Simulation summary

HfO2 (Pca21), Sc on Hf's site next to Si on Hf's site, charge 0, spin 1/2, about C1 symmetry, nucleus: Sc with 7 O at 2.03 to 2.57 Å, part of the defect, 2.57 Å from the atom with the most spin | hybrid DFT (HSE06) (remark: a lower, rearranged state exists; the electron may be partly the host's own) | spin density integrated over the atom's Voronoi cell -0.002 electrons | integrated d spin density inside the atomic PAW sphere -0.002 electrons
C on O's site with added H near the interface of amorphous Al2O3 on amorphous In3GaZn2O8, 0.3 Å into the amorphous Al2O3 from interface 1 | hybrid DFT (HSE06) (remark: one site in one model; a metastable level; the glass itself may hold the carrier; this method missed its lab check) | thermodynamic transition level ε(0/-1) relative to the valence band maximum of amorphous In₃GaZn₂O₈ 1.72 eV
interstitial O near the interface of amorphous Al2O3 on monolayer MoS2, 5.5 Å into the amorphous Al2O3 from interface 1, bonded to 2 Al + 1 O at charge +1, bonded to 3 Al at charge -2, Fermi level at the VBM of monolayer MoS2, against O2 molecules | HISS (remark: one site in one model; its depth differs with its charge; not checked against measurements) | ΔHf (q = -1) 1.79 eV
C (Fd-3m), Cd on C's site, charge -2 | PBEsol (partly with r2SCAN force constants) + T-matrix (remark: not checked against measurements; from a small supercell, whose images affect the defect strongly) | lowest resonant phonon-scattering frequency, sharp or broad, from the scattering phase shifts 5.8 THz
metal-ferroelectric-metal stack of (001)-oriented P4mm KNbO₃ and Fe(001) electrodes at zero bias, 17 cation planes with KO terminal layers, bcc Fe electrodes taking the film's in-plane lattice constant, abrupt single-domain, planes numbered in the polarization direction | r2SCAN+rVV10 (remark: not checked against measurements) | out-of-plane component of the cation–anion relative polar displacement for cation layer 7 0.05 Å | out-of-plane component of the cation–anion relative polar displacement for cation layer 8 0.10 Å | out-of-plane component of the cation–anion relative polar displacement for cation layer 9 0.06 Å | out-of-plane component of the cation–anion relative polar displacement for cation layer 10 0.10 Å | out-of-plane component of the cation–anion relative polar displacement for cation layer 11 0.05 Å | out-of-plane component of the cation–anion relative polar displacement for cation layer 12 0.10 Å
a-SrTiO₃, reaction Ti-O + HF → Ti-F + H-O of one molecule with one Ti-O bond, at one 1.84 Å bond picked for a low product, with the attacked Ti bonded to 5 O, and the leaving O to 1 Ti and 4 Sr at angles of 89°, 95°, 105° and 159° to the bond | r2SCAN+rVV10 (remark: this method missed its lab check on reaction energies; a learned potential made the glass; other bonds change too; the search is unsure in glasses with a metal; the molecule falls apart with no barrier; the attacked bond doesn't fully break) | ΔrG at 25 °C and gas partial pressures of 1 bar each -1.74 eV | ΔrG at 400 °C and gas partial pressures of 1 bar each -1.17 eV | ΔrG at 900 °C and gas partial pressures of 1 bar each -0.44 eV
amorphous phase of In-Ga-Zn-O with 1:3:2 cation stoichiometry, Ga atom (with a share of the trapped electrons; neighbours O at 1.92, 1.93 and 1.94 Å; nearest metal Zn at 2.56 Å; 1.55 Å from the defect) at an O vacancy (charge 0; the missing O was bonded to 2 Ga and 2 Zn; nearest metals Zn at 1.5 Å, Ga at 1.5 Å, Zn at 2.3 Å, Ga at 2.3 Å and Ga at 3.5 Å) | DFT (r2SCAN) (remark: not checked against measurements; a learned potential made the glass; with the core hole its sign may differ) | initial-state contribution to the Ga 1s binding energy shift from the average over Ga atoms in the defect-free film -0.03 eV | ΔEB(Ga 1s, initial state) with respect to the same site in the defect-free cell -0.26 eV
Hf(NH)Cl₂ on Hf/N-terminated HfN(100) | RPBE//rev-vdW-DF2 (remark: the same calculation in rev-vdW-DF2 missed its lab check) | ΔEf [Hf(s), HCl(g), NH₃(g), H₂(g) reference] -4.55 eV
a-La₂O₃, reaction La-O + NH3 → La-NH2 + H-O of one molecule with one La-O bond, at one 2.55 Å bond picked for a low transition state, with the attacked La bonded to 6 O, and the leaving O to 4 La at angles of 89°, 94° and 122° to the bond, at the transition state | r2SCAN+rVV10 (remark: a learned potential made the glass; other bonds change too; the attacked bond doesn't fully break) | atoms-in-molecules (AIM) charge on the La undergoing attack 2.07 e | net atomic charge of the leaving O from Bader analysis -1.37 e | Bader charge of the molecule-derived N -1.46 e | net Bader charge on the transferring H 0.52 e
the reaction CH3CH2I* → CH2CH2I* + H* on Ru(0001) precovered with 9.8 CO per nm², 1.02 nm² cell | harmonic transition-state theory on RPBE//rev-vdW-DF2 (remark: an adsorbed state may be short-lived; only an estimate, as no saddle converged; further bonds break past the saddle) | lg(k_rev/s⁻¹) at 300 °C, site-normalised, unit coverages 10.1
cubic molybdenum (Mo) (Im3̄m), freestanding 1.18 nm thick membrane with (111) surface orientation, made, 13 atomic layers thick, top surface covered by an ordered nitrogen overlayer at 5.8 atoms nm⁻², T = 300 K, current ∥ [101̄], from atomic-sphere projections | DFT (r2SCAN) | layer-resolved ballistic conductance fraction (layer 6 from the top) 6.5 % | layer-resolved ballistic conductance fraction (layer 7 from the top) 5.3 % | layer-resolved ballistic conductance fraction (layer 8 from the top) 6.9 % | layer-resolved ballistic conductance fraction (layer 9 from the top) 4.9 % | layer-resolved ballistic conductance fraction (layer 10 from the top) 5.9 % | layer-resolved ballistic conductance fraction (layer 11 from the top) 9.6 %
a-SiO₂ with 4.1 OH/nm², reaction O-H* + O-VCl3* → (O)2VCl2* + HCl (later ligand exchange; following O-H* + VCl4 → O-VCl3* + HCl; the grafted V is bonded to one O and one OH of the surface), A = 1.45 nm² per surface cell | transition-state theory on HSE06-D3(BJ)//r2SCAN+rVV10 (remark: r2SCAN+rVV10 missed its lab check on barriers; one patch of a glass that a learned potential made) | log10 of k in 1/s for the activated step at a temperature of 100 °C 2.7 | log10 of k in 1/s for the activated step at a temperature of 200 °C 4.8 | log10 of k in 1/s for the activated step at a temperature of 300 °C 6.2 | log10 of k in 1/s for the activated step at a temperature of 400 °C 7.1